At the PBEsol at r²SCAN's lattice level, a vacancy of Se next to interstitial H in zinc-blende ZnSe (F-43m) (charge -1, C2v symmetry, local vibrational mode: the 2nd highest of 3, a bend or wag of H across its bonds to Zn and Zn) (remark: the cell may be too small) shows a harmonic wavenumber for a supercell of 64 lattice sites with single-k-point sampling of 627 cm⁻¹.
At the ωB97X-D3(BJ) level, the reactant complex of the gas-phase oxidative addition RhCp(CO) + HBr → RhHCpBr(CO) (in the singlet electronic state) shows a d(Br–H) for the bond broken by the reaction of 1.43 Å, a MBO(Br–H) for the bond broken during the reaction of 0.94, a d(Rh–Br) for the bond formed by the reaction of 2.49 Å, a bond order (Mayer) of the Rh–Br bond formed on going from reactants to products of 0.48, a d(Rh–H) for the bond formed by the reaction of 3.16 Å and a bond order (Mayer) of the Rh–H bond formed on going from reactants to products of 0.00.
According to r²SCAN-D4/SMD//B3LYP-D4, the cleavage of the Si-N bond in Si(NH₂)(OH)₂-NHSiH₃ (Si3N4 cluster model) by aqueous HF in the presence of HCl (with 3 extra water molecules treated explicitly, 1 mol L⁻¹ preassembled etchant, via an associative pathway) (remark: this method missed its lab check) has a G(reactant complex) − G(separated reactants) at 25 °C of -34.7 kJ mol⁻¹, a relative Gibbs energy of TS1 (Si-F bond forming and H transfer, 25 °C, separated reactants taken as zero) of -18.5 kJ mol⁻¹, a ΔG of the first intermediate (adduct) vs. separated reactants at 25 °C of -52.3 kJ mol⁻¹, a G_rel of intermediate 2 (adduct, 25 °C, reference: reactants at infinite separation) of -81.8 kJ mol⁻¹ and a G_rel of the product complex (25 °C, reference: infinitely separated reactants) of -106.9 kJ mol⁻¹.
According to harmonic transition-state theory on RPBE//rev-vdW-DF2, the reaction Pt(CH3)2(CO)2* → Pt(CH3)2(CO)* + CO* on Si-terminated PtSi(011) (axes b < a < c) precovered with 5.7 I per nm² (supercell area of 1.58 nm²) (remark: the surface itself rearranges; the barrier may be too high, as the path starts above the reactants' lowest state; no saddle was found on the path; may be too fast, as any rise to the separated fragments isn't counted; the reactant is unbound in this method, so this means little) has a log10 of the forward rate constant in s⁻¹ at 200 °C of 2.5, a log10 of the forward rate constant in s⁻¹ at 300 °C of 4.7 and a log10 of the forward rate constant in s⁻¹ at 400 °C of 6.3.
According to RPBE//r²SCAN+rVV10, the reaction O-Sn(tBu)(NMe2)2* + H2O → O-Sn(tBu)(NMe2)(OH)* + HNMe2 (co-reactant's ligand exchange; following O-H* + Sn(tBu)(NMe2)3 → O-Sn(tBu)(NMe2)2* + HNMe2; the grafted Sn is bonded to one O of the surface) on hydroxylated bixbyite In₂O₃(111) with 3.4 bridging OH/nm² (1.78 nm² supercell) (remark: not checked against measurements) has a binding energy before reaction (negative if bound) of -0.38 eV, an E(separated products) − E(separated reactants) of -0.75 eV, a reaction energy for the lowest-energy site found, between separated reactants and separated products of -0.92 eV, a pre-desorption reaction energy, from separated reactants to adsorbed products of 0.01 eV and a desorption energy E_des (gaseous product) of -0.76 eV.
According to HSE06 on r²SCAN geometries, an H atom (of a hydroxyl; nearest O at 0.969 and 2.42 Å; its O has Ga at 1.90 Å (which has 4 O), Ga at 1.90 Å (4 O)) at interstitial H (charge +1; as a hydroxyl; nearest metals Ga at 2.5 Å, Ga at 2.5 Å, Ga at 2.8 Å, Zn at 3.1 Å and Zn at 3.3 Å) in amorphous gallium zinc oxide with an atomic Ga:Zn ratio of 5:1 (remark: such values missed their lab check, which had only other elements; a learned potential made the glass) has a C_Q (e²qQ/h) of ²H of 0.285 MHz and a quadrupolar asymmetry parameter ηQ of 0.09.
At the r²SCAN+rVV10 + harmonic transition-state theory on rescaled r²SCAN geometries and vibrations level, Clᵢ diffusion in zirconium diboride (#191) (slowest axis, ∥ (001) plane) (remark: not checked against measurements; most of the impurity would be trapped at vacancies, so a measured diffusivity would be lower) shows a log₁₀ D (D in m²/s) at 100 °C of -22.2, a log₁₀ D (D in m²/s) at 400 °C of -15.4, a log₁₀ D (D in m²/s) at 800 °C of -12.3, an Arrhenius activation energy Ea of diffusion at 400 °C of 1.13 eV and a common logarithm of the diffusion frequency factor D₀ in m²/s at 400 °C of -7.0.
At the PBEsol on rescaled r²SCAN geometries level, the V_Si–N complex in tantalum disilicide (#180) (N with 1 Si and 2 Ta neighbors, incl. Si vacancy formation, μ_N from NH₃ with H₂ as product, μ_Si from pure Si) (remark: not checked against measurements) shows an E_sol (no ZPE) of 3.85 eV and an energy of solution corrected for zero-point vibrations using r2SCAN frequencies of 3.44 eV.